formula  space group  case  functional  remark  result
SiBCN (amorphous, 8 at% H, model formula Si₂₈B₂₄N₅₄C₈H₁₀)  -  reaction B-N + H2O → B-OH + H-N of one molecule with one B-N bond, a single bond of length 1.45 Å selected for low TS energy, target B bound to 3 N, departing N bound to 1 H plus 2 B at 104° and 118° from the bond  r2SCAN on r2SCAN+rVV10 geometries  barely checked against measurements; the glass is a bond-switching model; this glass's gap and easiest reactions may be those of defects; probably about 0.2 eV too low, to judge by coupled cluster on molecules; the attacked bond doesn't fully break  transition-state energy relative to the gas-phase molecule and pristine glass -0.05 eV
Cu (copper)  No. 225  close-packed B-type step (triangular microfacet) on the (111) surface, unreconstructed monatomic step, vicinal (775) surface, terrace width 13.8 Å, Cu atom with coordination number 7 (cutoff 3.03 Å)  GGA-PBEsol  -  z − z_bulk (z along the outward normal of the vicinal surface) -0.12 Å; average change from bulk in the lengths of bonds to neighboring atoms -1.8 %; centroid of the occupied d-projected DOS with respect to EF -2.43 eV
In-substituted AlN in the rocksalt structure (In cation-site fraction 16.7%)  -  relaxed lattice parameters and positions (zero stress), one Al₄₀In₈N₄₈ SQS, no configurational averaging  r2SCAN meta-GGA  the same calculation in HSE06 missed its lab check  calculated energy band gap (counting any defect levels) 4.2 eV
solution-phase reaction HF + [TiOF₃(OH)]²⁻ → H₂O + [TiOF₄]²⁻ (solvent: water)  -  -  LC-ωPBE-D3(BJ)/SMD//B3LYP-D4 with no outer waters  not checked against measurements, and ωB97M-V/SMD's mean absolute error on binding constants is 8.1 log units  log K at 25 °C 11.7
isolated Sn atom on a suspended pristine 1H-WSe₂ monolayer  -  -  rev-vdW-DF2 on r2SCAN+rVV10 geometries  the same calculation in r2SCAN+rVV10 missed its lab check  −ΔE_ads at the most stable site, relative to the free atom 0.97 eV; saddle-point energy for permeation relative to the free atom 3.95 eV
gaseous NF  -  name: nitrogen monofluoride  binary-encounter-Bethe (BEB) theory on Hartree-Fock orbitals with an ωB97M-V threshold  not checked against measurements  total ionization cross section at an incident electron energy of 200 eV 2.36 Å²; total ionization cross section at an incident electron energy of 500 eV 1.56 Å²; total ionization cross section at an incident electron energy of 1000 eV 0.990 Å²
interstitial H at the coincidence interface of B20 CoSi(001) with bcc Ta(110)  -  one solute per 1.15 nm² of interface, lattice-matched at 6:15 surface cells with a 1° twist, mismatch strain of 2.7% and -3.2% taken up by Ta  RPBE  not checked against measurements; an idealized interface, with no sites tried inside the Ta; the interface was relaxed in a higher electronic state  minimum segregation energy over all sites, referenced to an interstitial site in bulk CoSi (negative = attractive) -1.23 eV
amorphous In-Ga-Zn oxide (In:Ga:Zn = 1:1:2)  -  O atom (neighbours Zn at 1.94 Å (which has 5 O), Zn at 1.97 Å (4 O), Zn at 2.12 Å (4 O), In at 2.14 Å (4 O); 3.42 Å from the defect) at an O vacancy holding two H (charge +1; as H2; the missing O was bonded to 2 In and 2 Zn; nearest metals In at 2.1 Å, Zn at 2.3 Å, In at 2.6 Å, Zn at 3.0 Å and Ga at 3.4 Å)  r2SCAN meta-GGA  not checked against measurements; a learned potential made the glass; it may ionize in a larger cell; this form is never the stable one in HSE06  A_iso(¹⁷O) -83.0 MHz; ¹⁷O hyperfine coupling Axx (smallest-magnitude principal value) -69.0 MHz; principal ¹⁷O HFCC (middle in magnitude) -70.0 MHz; principal value of A(¹⁷O) with the largest magnitude -110 MHz
unmodified β-Ga₂O₃(010) surface  -  reaction GaCl3(PMe3)* + 3 H* (on O) → Ga vacancy holding 3 H + GaCl3(PMe3)(g) at a top Ga atom (originally bonded to 3 O), A = 1.37 nm² per surface cell  ωB97M-V//r2SCAN+rVV10  not checked against measurements; a state may be metastable; the surface is metastable, as it has a lower form  E_des(etch product) 3.21 eV
O₂ precursor or reactant on an unpassivated α-Al₂O₃(0001) surface  -  0.73 intact molecules per nm²  rev-vdW-DF2//r2SCAN+rVV10  not checked against measurements  electronic adsorption energy ΔE_ads, exothermic negative -0.27 eV
dissociation of adsorbed CH₃NCH₂ into adsorbed CH₃NCH and H on Mo/N-terminated β-Mo₂N(001)  -  -  RPBE//rev-vdW-DF2  not checked against measurements  reaction energy for separately adsorbed reactants and products 0.00 eV
Si(100)-p(2×2) (bare surface, buckled dimers)  -  BCl3 adsorbed, slab cell with a surface area of 1.18 nm²  optB88-vdW//r2SCAN+rVV10  not checked against measurements  molecular ΔE_ads (negative for binding) -1.11 eV
the reaction Ti(CH3)Cl3* + H* → Ti(CH3)Cl2* + HCl* on Si-terminated C54-TiSi2(111)  -  -  r2SCAN+rVV10//rev-vdW-DF2  the same calculation in rev-vdW-DF2 missed its lab check  ΔE‡ from the separately adsorbed reactants 1.61 eV
amorphous Si3N4 with 4.3 NH2 and 4.3 NH per nm²  -  dicarbonyl(cyclopentadienyl)(ethyl)ruthenium adsorbed on a full inhibitor layer of acetic acid (bound by AcOH + NH2* → C2H3O2* + NH3; 4.3 per nm²), less one molecule per cell,, 1.16 nm² cell  transition-state theory on optB88-vdW//r2SCAN+rVV10  not checked against measurements; one patch of a glass that a learned potential made; the slab has a lower form; with estimated vibrations  activation energy of non-dissociative desorption at 250 °C (Arrhenius) 0.91 eV; log10(k_des/s⁻¹) for molecular desorption at 150 °C 7.0; log10(k_des/s⁻¹) for molecular desorption at 250 °C 9.1; log10(k_des/s⁻¹) for molecular desorption at 350 °C 10.5
an isolated pair of neutral Br and I atoms  -  lowest electronic state found, relative to the separate atoms  scalar-relativistic CCSD(T)  not checked against measurements  interaction energy at a separation of 1.3 Å 70.24 eV; interaction energy at a separation of 1.4 Å 47.08 eV; interaction energy at a separation of 1.5 Å 30.95 eV; interaction energy at a separation of 1.6 Å 19.77 eV; interaction energy at a separation of 1.8 Å 6.882 eV; interaction energy at a separation of 2 Å 1.087 eV
substrate-free ZrO₂ film with a thickness of 5 cation layers, cut parallel to the (111) plane of the polar Pca21 crystal  -  polar axis ∥ c, biaxial strain ε = -1.5%, 1 × (OH⁻ on the +P face, H⁺ on the −P face) added per 44 Å² surface cell  one-shot HSE06 on r2SCAN+rVV10 orbitals and geometries  not checked against measurements; sensitive to the arrangement of H; the k-mesh can miss a band edge  ionization energy (IE) of the surface toward which the polarization points 7.33 eV; IP (P⁻ surface) 7.11 eV; P+ surface electron affinity 1.88 eV; electron affinity of the negative polar surface 1.66 eV; calculated energy band gap (counting any surface states) 5.5 eV
gas-phase dissociative electron attachment e⁻ + HNEtMe → CH2NHMe + CH3⁻  -  parent molecule: ethylmethylamine  r2SCAN-D4//ωB97X-D3(BJ)  not checked against measurements  thermochemical reaction threshold ΔE(0 K) 3.23 eV
wz-Al₀.₇₅Sc₀.₂₅N with a cation-site In concentration of 2.08%  -  relaxed lattice parameters and positions (zero stress), one Al₃₅Sc₁₂InN₄₈ SQS, no configurational averaging  r2SCAN+rVV10  -  V per cation 22.63 Å^3; c/a 1.558; ⟨u⟩ 0.3899
CuAl2  I4/mcm  free-standing 2.9 nm thick (100) film, 29 atomic layers, both faces Al-terminated and cut 1.09 Å above the next Al layer, 300 K, current along [001]  r2SCAN meta-GGA  not checked against measurements  conductance per unit width in the ballistic limit (Fermi energy shifted by -0.2 eV) 32.8 G₀/nm; conductance per unit width in the ballistic limit (Fermi energy shifted by -0.1 eV) 32.5 G₀/nm; conductance per unit width in the ballistic limit (Fermi energy shifted by +0.1 eV) 31.6 G₀/nm; conductance per unit width in the ballistic limit (Fermi energy shifted by +0.2 eV) 32.3 G₀/nm
bimolecular surface step Rh(PF₃)₂(ad) + Al(CH₃CH(CH₂)CH₃)3Cl(ad) → Rh(CH₃CH(CH₂)CH₃)(PF₃)₂(ad) + Al(CH₃CH(CH₂)CH₃)2Cl(ad) on the Al/Rh-terminated (110) facet of RhAl  -  -  harmonic transition-state theory on optB88-vdW//rev-vdW-DF2  the same calculation in rev-vdW-DF2 missed its lab check on barriers; an adsorbate has partly split  log₁₀(k_−1/s⁻¹), reverse step, per site with θ = 1 for each reacting adsorbate, T = 300 °C -1.0
a-SiO₂ (4.1 OH/nm²)  -  etch step (*O)SiF3 + PF3(g) → *OPF2 + SiF4(g) (PF3 breaking the last Si-O back bond; once the site has reacted with 2 HF), reaction site: Si, initial bonds to F: 1.56, 1.57 and 1.57 Å, to O: 1.60 Å, bond broken: 1.60 Å, cell area: 1.45 nm²  r2SCAN+rVV10  one patch of a glass that a learned potential made; one site of one small amorphous model; the surface is metastable, as it has a lower form  barrier ZPE correction (referenced to the adsorbed initial state) -0.02 eV; zero-point vibrational energy (ZPVE) contribution to the transition state energy relative to isolated reactants 0.01 eV; ZPE correction to E_ads (before reaction) 0.02 eV; ZPE contribution to the overall reaction energy (reactants and products both separated) 0.00 eV
low-density a-InGaZnO₄ containing one V_O, ρ = 5.53 g cm⁻³  -  mean over samples  HSE06 + transition-state theory with r2SCAN prefactors  a learned potential made the glass; not checked against measurements  Arrhenius activation energy of the defect diffusivity (q = +2, 100–400 °C) 1.39 eV
HfSiO4  I41/amd  Zn on Hf's site  HSE06 hybrid DFT  the host's gap may be too narrow  (0/-2) transition level above the valence band 1.23 eV; (0/-2) transition level below the conduction band 5.98 eV
the reaction Ir(C2H4)2(Cp)* → Ir(cyclo[CCHCHCHCH])(C2H4)2* + H* on Ir(211)  -  -  harmonic transition-state theory on optB88-vdW//rev-vdW-DF2  the same calculation in rev-vdW-DF2 missed its lab check on barriers; it probably has a faster way to split; no saddle was found on the path  log10(k1/s⁻¹), forward step, T = 200 °C 8.3; log10(k1/s⁻¹), forward step, T = 300 °C 9.3; log10(k1/s⁻¹), forward step, T = 400 °C 10.0; log₁₀(k_−1/s⁻¹), reverse step, per site with θ = 1 for each reacting adsorbate, T = 300 °C -9.8; log10 of the reactive uptake coefficient per gas-surface collision at T = 300 °C 0.0